ordered CsI₂.₅Cl₀.₅ (R3̄m) by PBEsol => hole effective mass (harmonic mean over directions) 1.296 m_0, highest phonon frequency at q = 0 for the cell used in the calculation 189.9 cm-1, mixing enthalpy with respect to R3̄m CsCl₃ and R3̄m CsI₃ 50.86 meV per atom
Cu₂Pt (C2/m) by vdW-DF3-opt2 => calculated energy gap 0.0 eV